DFT results

- Mg-doped layered hexagonal BeO (50% of cation sites, layers held flat), stress-free, one quasi-random Be24Mg24O48 cell: r2SCAN+rVV10 (remark: not checked against measurements) energy relative to the wurtzite phase 153.7 meV per formula unit
- the aqueous cleavage of the In-As bond of In(OH)2(H2O)-AsH2 (a cluster model of InAs) by HF, 4 further explicit waters, etchant at 1 mol/L, a path on which the metal first binds the new group: LC-ωPBE-D3(BJ)/SMD//B3LYP-D4 (remark: this method missed its lab check; no saddle was found, so a constrained structure stands in for it; includes the metal's uptake of water; the metal may hold too few waters) Gibbs energy of the first transition state relative to the separated reactants (In-F forms, 25 °C) 15.4 kJ/mol
- adsorbed SiH3CH3 on Si-terminated NbSi2(10-12) carrying 9.1 pre-adsorbed Cl per nm², 1.53 nm² cell: rev-vdW-DF2 (remark: the layer has a lower arrangement that the search missed; the search may have missed a lower arrangement of the layer; may include a further rebuilding of the surface; a rough estimate, and no saddle) energy to press the molecule through the layer, relative to the gas 0.91 eV
- the reactant complex of the gas-phase abstraction IrH(CO)4 + Cl → Ir(CO)4 + HCl, doublet: ωB97M-V//ωB97X-D3(BJ) (remark: not checked against measurements; strong spin-orbit coupling is left out) enthalpy at 298 K relative to the separated reactants -93.3 kJ/mol
- AlN (P63mc), interstitial Ni at the threading screw (c-type) dislocation, Burgers vector [0001], line along [0001], lowest core structure found, one defect per 10.0 Å of line: r²SCAN (remark: this method missed its lab check in Si) binding energy to the dislocation (positive if they attract, Fermi level at mid-gap, charge 0 at the core and +1 in the bulk) 6.33 eV, binding energy to the dislocation (positive if they attract, charge +1) 5.63 eV, binding energy to the dislocation (positive if they attract, charge 0) 6.01 eV, binding energy to the dislocation (positive if they attract, charge -1) 7.63 eV, binding energy to the dislocation (positive if they attract, charge -2) 9.40 eV
- H at an interstitial site in amorphous In-Zn oxide (In:Zn = 5:1 at. ratio), 174-atom sample no. 5, Fermi level at the conduction band minimum, against ½H2: HSE (remark: a learned potential made the glass; the activation energy is too high, to judge by measurements) lowest formation energy plus long-range migration barrier (charge +1) -0.30 eV
- a free-standing (0001) film of 6 cation layers cut from wurtzite (P63mc) GaN, 2×2 cell, with 3 × (OH⁻ added on the positive face and H⁺ added on the negative face) per 35 Å² cell: one-shot HSE06 on r2SCAN+rVV10 orbitals and geometries (remark: not checked against measurements; sensitive to the arrangement of H; the k-mesh can miss a band edge) electron affinity (from the bulk band edge, polarization's positive face) 2.52 eV
- the reactant complex of the gas-phase protolysis MoO(OH)Cl3 + H2O → MoO(OH)2Cl2 + HCl, singlet: ωB97X-D3(BJ) Mo-Cl distance (bond that the reaction breaks) 2.32 Å, Mo-Cl Mayer bond order (bond that the reaction breaks) 1.01, H-O distance (bond that the reaction breaks) 0.97 Å, H-O Mayer bond order (bond that the reaction breaks) 0.96, Mo-O distance (bond that the reaction forms) 2.49 Å, Mo-O Mayer bond order (bond that the reaction forms) 0.27
- O vacancy near the interface in ZrO2/SiO2/Si(001), 0.1 Å into the amorphous SiO2 from interface 3, the second interface of SiO2 with ZrO2, at a site bonded to 3 Zr: HSE (remark: one site in one model) net spin moment (charge state +1) 1 μB, shortest distance across the vacancy, Zr-Zr (charge state +1) 3.24 Å, largest Hirshfeld spin of one atom, on Zr (charge state +1) 0.54 μB
- nickel monoaluminide (#221), vacancy-mediated migration of Si, starting from Si on Ni's site and a vacancy of Ni, whose lowest pair has Si moved to Al's site: r²SCAN Bader charge of Si (in the lowest state) -0.21 e, magnetic moment of Si (in the lowest state) 0 μB, relaxation volume (in the lowest state) 1.6 Å³, shortest Si-Ni distance (in the lowest state) 2.35 Å, shortest Si-Al distance (in the lowest state) 2.64 Å
- 4H-silicon carbide, complex formed by P replacing C and Sc replacing Si, 4H polytype, charge +1, spin 1/2, on the quasi-cubic site of C and the quasi-cubic site of Si, about Cs symmetry, nucleus: C with 3 Si at 1.83 to 1.85 Å and 1 Sc at 2.07 Å, 3.68 Å from the atom with the most spin, mean of 2 alike: HSE (remark: rough, as it's sensitive to the k-mesh) principal ¹³C hyperfine value (smallest in size) -0.13 MHz, principal ¹³C hyperfine value (middle in size) -0.53 MHz, principal ¹³C hyperfine value (largest in size) 6.04 MHz, core-polarization part of the isotropic ¹³C hyperfine coupling -2.03 MHz
- clean Rh(111), ordered monolayer of the phosphonic acid C11H23O3P (R-PO(OH)2 → RPO3H* + ½ H2, R = undec-10-enyl), 3.22 molecules per nm², 1 per cell: BEEF-vdW on rev-vdW-DF2 geometries (remark: not checked against measurements) reaction energy per molecule (from the uncoated surface and the gas, negative if favourable) -1.74 eV, work function of the uncoated surface 5.37 eV
- a-InGaZnO (In:Ga:Zn = 10:1:1), O atom (neighbours Ga at 1.84 Å (which has 4 O), In at 2.02 Å (6 O), In at 2.10 Å (6 O); 2.98 Å from the defect) at an O vacancy (charge 0; the missing O was bonded to 2 Ga and 1 Zn; nearest metals Ga at 1.5 Å, Ga at 1.7 Å, Zn at 2.1 Å, Ga at 3.2 Å and In at 3.5 Å): r2SCAN with half a core hole (remark: such values missed their lab check; a learned potential made the glass; it may ionize in a larger cell) shift of the onset of the O K-edge absorption (relative to the same atom without the defect) -0.59 eV, shift of the centroid of the O K-edge absorption (relative to the same atom without the defect) 0.32 eV
- bare TiN(100), surface Ti atom (bonded to 5 N, and to I of the adsorbate; level with the adsorbate-free surface's top heavy atom) beside reacted HI (split into I (on Ti) and H (on Ti)), coverage 0.86 per nm²: PBEsol ΔSCF on r2SCAN+rVV10 geometries (remark: its lab check passed, but had no case like this; its calibration, in a metal, may not carry over; other products may be lower) core-level Ti 2p3/2 binding energy (from the Fermi level, calibrated to one measured line) 455.03 eV
- amorphous SiO2 surface model (OH coverage = 4.1 nm⁻²), band of the O-H stretch of OH bonded to Si (one mode per cell) at the reacting site after the step O-H* + (O)2Hf(C5H5)(NMe2)* → (O)3Hf(C5H5)* + HNMe2 (earlier: HfCp(NMe2)3 binds at O-H and loses NMe2 as HNMe2, then the grafted group loses NMe2 as HNMe2 to another O-H), 1.5 nm² cell: rev-vdW-DF2 (remark: one small patch, and a learned potential made the glass; the product may have lower forms) mean length of the stretching bonds 0.972 Å
- bulk body-centred tetragonal (P42/mnm) ZnO: r2SCAN on r2SCAN+rVV10 geometries (remark: not checked against measurements) energy relative to the bulk wurtzite (P63mc) phase 65.5 meV per cation